Calculated properties

Compound; System; Method; Result
gas-phase reaction B(OtBu)3 + H2O → B(OH)(OtBu)2 + tBuOH; -; PBE0-D3(BJ); "magnitude of the transition state's imaginary frequency 1209 cm-1; O-H distance in the transition state (breaking bond) 1.225 Å; B-O distance in the transition state (breaking bond) 1.570 Å; O-H distance in the transition state (forming bond) 1.198 Å; B-O distance in the transition state (forming bond) 1.623 Å"
gas-phase reaction Mo(iPrCp)2H2 + NH3 → Mo(iPrCp)2H(NH2) + H2; -; PBE0-D3(BJ); "magnitude of the transition state's imaginary frequency 444 cm-1; N-H distance in the transition state (breaking bond) 1.708 Å; Mo-H distance in the transition state (breaking bond) 1.906 Å; H-H distance in the transition state (forming bond) 0.848 Å; Mo-N distance in the transition state (forming bond) 2.141 Å"
gas-phase reaction Bi(OMe)3 → BiH(OMe)2 + HCHO; -; PBE0-D3(BJ); "magnitude of the transition state's imaginary frequency 514 cm-1; C-H distance in the transition state (breaking bond) 1.507 Å; Bi-O distance in the transition state (breaking bond) 2.571 Å; Bi-H distance in the transition state (forming bond) 1.955 Å"
the gas-phase reaction Hf(N(CH3)2)4 → Hf(CH3NCH2)(N(CH3)2)2 + HN(CH3)2; -; PBE0-D3(BJ); "magnitude of the transition state's imaginary frequency 1368 cm-1; C-H distance in the transition state (breaking bond) 1.515 Å; Hf-N distance in the transition state (breaking bond) 2.229 Å; N-H distance in the transition state (forming bond) 1.293 Å"
gas-phase reaction Rh(iPr-amd)(C2H4)2 + H2 → RhH(C2H4)2 + HiPr-amd; iPr-amd: N,N'-diisopropylacetamidinato; PBE0-D3(BJ); "magnitude of the transition state's imaginary frequency 513 cm-1; H-H distance in the transition state (breaking bond) 0.886 Å; Rh-N distance in the transition state (breaking bond) 2.614 Å; N-H distance in the transition state (forming bond) 1.585 Å; Rh-H distance in the transition state (forming bond) 1.797 Å"
gas-phase reaction Ga(NEt2)3 + H2O → Ga(NEt2)2(OH) + HNEt2; -; PBE0-D3(BJ); "magnitude of the transition state's imaginary frequency 744 cm-1; O-H distance in the transition state (breaking bond) 1.129 Å; Ga-N distance in the transition state (breaking bond) 1.968 Å; N-H distance in the transition state (forming bond) 1.427 Å; Ga-O distance in the transition state (forming bond) 2.065 Å"
gas-phase reaction HfCp2Cl2 + H2O → HfCpCl2(OH) + CpH; -; PBE0-D3(BJ); "magnitude of the transition state's imaginary frequency 1091 cm-1; O-H distance in the transition state (breaking bond) 1.301 Å; Hf-C distance in the transition state (breaking bond) 3.718 Å; C-H distance in the transition state (forming bond) 1.344 Å; Hf-O distance in the transition state (forming bond) 2.064 Å"
gas-phase reaction BiH2(NHMe) → BiH3 + HN=CH2; -; PBE0-D3(BJ); "magnitude of the transition state's imaginary frequency 870 cm-1; C-H distance in the transition state (breaking bond) 2.060 Å; Bi-N distance in the transition state (breaking bond) 2.291 Å; Bi-H distance in the transition state (forming bond) 2.205 Å"